Computed values

Q: What does a collision-limit estimate on ωB97M-V//PBE0-D3(BJ) give for the gas-phase reaction CoF → Co + F (remark: not checked against measurements; unsure, as CCSD(T) disagrees; spin-contaminated)?
A: The log10 of an upper bound on the high-pressure rate constant in s⁻¹ (200 °C) is -30.4, the log10 of an upper bound on the high-pressure rate constant in s⁻¹ (300 °C) is -22.4 and the log10 of an upper bound on the high-pressure rate constant in s⁻¹ (400 °C) is -16.7.

Q: What does ωB97M-V//ωB97X-D3(BJ) give for the gas-phase DEA channel Co(CO)₂(NO)(PH₃) + e⁻ → Co(CO)₂(PH₃)⁻ + NO (remark: not checked against measurements; the double hybrid and the other functionals disagree; spin-contaminated)?
A: The thermochemical threshold energy at 0 K is 0.95 eV.

Task: estimate the DFT-LDA result for wurtzite AlN containing 33.3 at.% indium relative to total cations ((0001) film, ε_xx = ε_yy = -3%, single SQS cell (Al₃₂In₁₆N₄₈)) (remark: not checked against measurements).
Answer: lattice constant a 3.123 Å and lattice constant c 5.294 Å

Q: What does rev-vdW-DF2 give for the band of the wag of NH2 bonded to Al and Hf (mixed with the twist of NH2 bonded to Al and Hf; 2 modes per cell) at the reacting site after the step N-H* + Hf(NEtMe)4 → N-Hf(NEtMe)3* + HNEtMe on AlN(10-10), with one NH2 on each top Al and one H on each top N (0.9 nm² cell) (remark: not checked against measurements; the product may have lower forms)?
A: The infrared intensity (per cell, field normal to the surface) is 55 km/mol.

Q: What does B3LYP-D4/C-PCM with 12 explicit outer waters give for [In(C₆H₅O)(H₂O)₅]²⁺ dissolved in water (octahedral, singlet, ligand bound by 1 phenolic O; ligand, in any protonation state: phenolate)?
A: The mean bond length from In to the ligand's phenolic O is 2.114 Å, the mean bond length from In to water is 2.220 Å, the number of hydrogen bonds donated to the outer waters is 10 and the number of hydrogen bonds accepted from the outer waters is 4.

Q: What does ωB97M-V//ωB97X-D3(BJ) give for the insertion reaction VOCl₃ + SiH₂ → VO(SiH₂Cl)Cl₂ in the gas phase?
A: The Eckart tunneling factor at the highest transition state (100 °C) is 1, the Eckart tunneling factor at the highest transition state (200 °C) is 1, the Eckart tunneling factor at the highest transition state (300 °C) is 1 and the Eckart tunneling factor at the highest transition state (400 °C) is 1.

Task: estimate the CCSD(T)//ωB97X-D3(BJ) result for the gas-phase ion-pair formation e⁻ + GaHEt2 → GaEt2⁺ + H⁻ + e⁻ (remark: not checked against measurements).
Answer: thermochemical threshold energy at 0 K 8.53 eV

Q: What does r2SCAN on r2SCAN+rVV10 geometries give for the reaction Hf-O + H2O → Hf-OH + H-O of one molecule with one Hf-O bond in amorphous HfO2 (at one 2.2 Å bond picked as typical, with the attacked Hf bonded to 6 O, and the leaving O to 4 Hf at angles of 99°, 102° and 105° to the bond) (remark: the same calculation in r2SCAN+rVV10 missed its lab check on reaction energies; a learned potential made the glass; other bonds change too; the search is unsure in glasses with a metal; the attacked bond doesn't fully break)?
A: The reaction energy (from the free gas and the empty glass, negative if favourable) is 1.30 eV.

Task: estimate the r²SCAN result for monoclinic HfO₂ (space group P21/c) with 6.25% Ce on the cation sublattice, the dopants stacked plane by plane in adjacent cation planes perpendicular to the c axis of the polar phase (Hf₃₀Ce₂O₆₄ supercell, cell shape and volume relaxed to zero stress).
Answer: shortest edge of the pseudocubic cell 5.143 Å, middle edge of the pseudocubic cell 5.204 Å and longest edge of the pseudocubic cell 5.325 Å

Task: estimate the a collision-limit estimate on ωB97M-V//PBE0-D3(BJ) result for the gas-phase reaction Si(vinyl)4 → Si(vinyl)3 + vinyl (remark: not checked against measurements).
Answer: log10 of an upper bound on the high-pressure rate constant in s⁻¹ (200 °C) -25.4, log10 of an upper bound on the high-pressure rate constant in s⁻¹ (300 °C) -17.5 and log10 of an upper bound on the high-pressure rate constant in s⁻¹ (400 °C) -12.0

Task: estimate the ωB97M-V/C-PCM//B3LYP-D4 result for the reaction of Si(OH)₃(OAl(OH)₂(H₂O)) with H₂O₂ in water to yield Al(OH)₂(OOH)(H₂O) and Si(OH)₄ (solutes in molecular (undissociated) form, 1 M in pure water, implicit solvation only) (remark: checked against only a few measurements).
Answer: Gibbs energy of reaction at 25 °C 38.5 kJ/mol

Task: estimate the RPBE//r2SCAN+rVV10 result for the reaction Al(NH3)* + NH3(g) → Al(NH3)2* at the added Al atom (originally bonded to 5 F) on α-AlF₃(011̄2) with an added AlF₃ monomer (surface unit cell of 1.92 nm²) (remark: not checked against measurements; a state may be metastable).
Answer: reaction energy of the ligand's uptake -1.23 eV

Task: estimate the GGA-PBEsol result for Si at the Cu(111)/TaN(0001) coincidence interface with Ta-terminated WC-type TaN (1 solute per 0.66 nm², 4:3 surface unit cell match, twist angle 30°, TaN strain -0.6% and -0.6%) (remark: not checked against measurements; an idealized interface, with no sites tried inside the TaN).
Answer: segregation energy from a substitutional site in bulk Cu (negative if bound) (most stable site) -0.50 eV

Q: What does HSE give for the Li_Ge defect in zinc-blende GeSi (space group No. 216) (remark: may be too deep; a charge may not be stable)?
A: The transition level above valence band (-2/-3) is 1.04 eV and the transition level below conduction band (-2/-3) is 0.05 eV.

Q: What does CCSD(T)//ωB97X-D3(BJ) give for the gas-phase dissociative electron attachment e⁻ + H2 → H⁻ + H (parent molecule: hydrogen) (remark: not checked against measurements)?
A: The thermochemical threshold energy at 0 K is 3.71 eV.

Q: What does B2GP-PLYP-D3(BJ)//ωB97X-D3(BJ) give for the gas-phase DEA channel SbO₂(OH) + e⁻ → SbO₂⁻ + OH (remark: not checked against measurements)?
A: The thermochemical threshold energy at 0 K is -0.73 eV.

Task: estimate the r2SCAN-D4//PBE0-D3(BJ) result for the gas-phase reaction TeF2 → TeF + F (remark: spin-orbit coupling is treated only roughly).
Answer: bond dissociation enthalpy at 298 K 359.5 kJ/mol

Task: estimate the HSE06 on r2SCAN+rVV10 geometries result for polar o-Hf₀.₅Zr₀.₅O₂ with 6.25% of the cations replaced by Gd and 1.56% of the O sites left vacant as compensation ((001) film, ε_xx = ε_yy = +2%, single SQS cell (Hf₁₅Zr₁₅Gd₂O₆₃)) (remark: not checked against measurements; 4f levels left out).
Answer: calculated band gap (counting any defect levels) 4.85 eV

Task: estimate the ωB97M-V/SMD//B3LYP-D4 with no outer waters result for C₆H₇N₃O₂(2−) (solvent: water) (singlet; ligand, in any protonation state: L-histidinate).
Answer: HOMO energy -7.511 eV, LUMO energy (may be a diffuse state) 1.220 eV, continuum solvation energy -785.0 kJ/mol and dipole moment (about the center of mass) 5.70 D

Task: estimate the HSE06 on r2SCAN geometries result for an O atom (bonded to 1 In and 2 Ga; 3.71 Å from the defect) at interstitial H (charge -1; as a hydroxyl; nearest metals Zn at 2.5 Å, Ga at 2.5 Å, In at 2.6 Å, In at 2.7 Å and Zn at 3.0 Å) in underdense amorphous InGaZnO₄ of density 5.24 g/cm³ (remark: such values missed their lab check; a learned potential made the glass; metals trap two of the electrons, and in HSE06 such forms are almost never as stable as charge +1; includes a lasting rearrangement of the glass).
Answer: quadrupole coupling C_Q of ¹⁷O 5.79 MHz

Q: What does optB88-vdW//rev-vdW-DF2 give for CH₃CH₂CH₂CH₂ adsorbed on TiN(100) exposing both N and Ti atoms (remark: the same calculation in rev-vdW-DF2 missed its lab check)?
A: The formation energy (against CH4(g) and H2(g)) is 2.19 eV.

Q: What does rev-vdW-DF2 give for acac adsorbed on Al-terminated RuAl(100) (acac: acetylacetonate)?
A: The net Bader charge on the adsorbate is -2.33 e, the work function change on adsorption (one adsorbate per 1.07 nm²) is 0.57 eV and the highest harmonic wavenumber of the adsorbate is 3034 cm-1.

Q: What does HSE give for Zn-for-B substitution in a suspended h-BN monolayer (remark: such values missed their lab check)?
A: The transition level above valence band (+1/0) is -0.22 eV, the transition level relative to the vacuum level (+1/0) is -6.79 eV, the transition level above valence band (0/-1) is 1.85 eV and the transition level relative to the vacuum level (0/-1) is -4.72 eV.

Q: What does LAK ΔSCF on r2SCAN geometries give for a Zn atom (neighbours O at 1.99, 2.03, 2.05, 2.09 and 2.44 Å; nearest metal Zn at 2.97 Å) in amorphous In-Ga-Zn oxide (In:Ga:Zn = 2:2:1) (defect-free, quenched sample 6) (remark: not checked against measurements; a learned potential made the glass)?
A: The core-level Zn 2p binding-energy shift (relative to its element's mean in the defect-free film) is 0.11 eV.

Task: estimate the HSE06 ΔSCF on r2SCAN geometries result for the Si_Al defect in AlAs (charge +1, atom: As with 1 Si at 2.40 Å and 3 Al at 2.50 Å, 2.4 Å from the defect) (remark: such values missed their lab check).
Answer: core-level As 3d binding-energy shift (relative to the perfect crystal) 0.76 eV

Task: estimate the r²SCAN result for HfSiTe (space group P4/nmm) (r2SCAN structure) (remark: without dispersion, so weakly bound layers or chains may lie too far apart).
Answer: ballistic conductance per area (across the (001) plane) 0.0613 ×10¹⁵ S/m², ballistic conductance per area (across the (100) plane) 0.337 ×10¹⁵ S/m², ballistic conductance per area (across the (110) plane) 0.318 ×10¹⁵ S/m², ballistic conductance per area (across the (101) plane) 0.319 ×10¹⁵ S/m² and ballistic conductance per area (across the (111) plane) 0.309 ×10¹⁵ S/m²

Q: What does LAK on r2SCAN geometries give for a metal with a share of the trapped electrons at an O vacancy (charge 0) in amorphous indium zinc oxide with an atomic In:Zn ratio of 1:1 (remark: such values missed their lab check; a learned potential made the glass; some sites may ionize in a larger cell; some sites aren't minima in HSE06; some sites include a lasting rearrangement of the glass)?
A: The size of the quadrupole coupling C_Q of ⁶⁷Zn (mean over 8 sites where that is Zn) is 29.4 MHz, the size of the quadrupole coupling C_Q of ⁶⁷Zn (lowest of 8 sites where that is Zn) is 4.2 MHz, the size of the quadrupole coupling C_Q of ⁶⁷Zn (highest of 8 sites where that is Zn) is 55.8 MHz and the scatter (1σ) of the size of the quadrupole coupling C_Q of ⁶⁷Zn (over 8 sites where that is Zn) is 17.3 MHz.

Task: estimate the harmonic transition-state theory on optB88-vdW//rev-vdW-DF2 result for the reaction acac* + CH3OH* → Hacac* + CH3O* on Mo(110) (Hacac: acetylacetone (enol), acac: acetylacetonate) (remark: the same calculation in rev-vdW-DF2 missed its lab check on barriers).
Answer: log10 of the backward rate constant in s⁻¹ (300 °C, per site at unit coverages) 10.0

Task: estimate the DD-PBE0 on HSE06 geometries result for the Va_In defect in bixbyite In₂O₃ (charge 0, spin 1/2, on the In site with 6 O at a mean 2.19 Å, about C2 symmetry, nucleus: In with 5 O at 2.09 to 2.19 Å, 2.51 Å from the atom with the most spin, mean of 2 alike) (remark: the isotropic part lacks core polarization).
Answer: isotropic ¹¹⁵In hyperfine coupling a -28.5 MHz and axial ¹¹⁵In hyperfine coupling b (A∥ = a + 2b) 0.61 MHz

Task: estimate the transition-state theory on ωB97M(2)//PBE0-D3(BJ) result for the gas-phase reaction Mn(MeCp)(CO)3 + H2O → Mn(OH)(CO)3 + MeCpH (remark: not checked against measurements; the saddle lies below the separated products; far from the other functionals; the barrier from the reactants' complex may be much higher).
Answer: log10 of the rate per molecule in s⁻¹ under 100 Pa of the co-reactant (200 °C) -24.9, log10 of the rate per molecule in s⁻¹ under 100 Pa of the co-reactant (300 °C) -20.1 and log10 of the rate per molecule in s⁻¹ under 100 Pa of the co-reactant (400 °C) -16.7

Task: estimate the HSE06 on r2SCAN geometries result for an O atom (bonded to 2 In and 1 Zn; 2.73 Å from the defect) at an O vacancy holding two H (charge +2; as one H on metal and a hydroxyl; the missing O was bonded to 2 In and 2 Zn; nearest metals In at 2.0 Å, Zn at 2.2 Å, In at 2.4 Å, Zn at 2.7 Å and Zn at 3.1 Å) in amorphous In-Ga-Zn-O (In:Ga:Zn = 3:1:1) (remark: such values missed their lab check; a learned potential made the glass).
Answer: quadrupole coupling C_Q of ¹⁷O -3.11 MHz

Task: estimate the r²SCAN result for Cr migration by the interstitial mechanism in wurtzite GaN (space group P63mc) (path: the lowest for long-range travel within one plane, charge +3) (remark: the supercell may bias an open shell's anisotropy; a doubtful electronic state; not checked against measurements).
Answer: migration barrier at a hydrostatic volume change of -1.5% 2.339 eV, migration barrier at a hydrostatic volume change of +1.5% 2.117 eV, migration barrier at -2% biaxial strain in the (001) plane 2.299 eV, migration barrier at +2% biaxial strain in the (001) plane 2.107 eV, migration barrier at -1% strain under uniaxial stress along [100] in the most favourable orientation 2.203 eV and migration barrier at +1% strain under uniaxial stress along [100] in the most favourable orientation 2.174 eV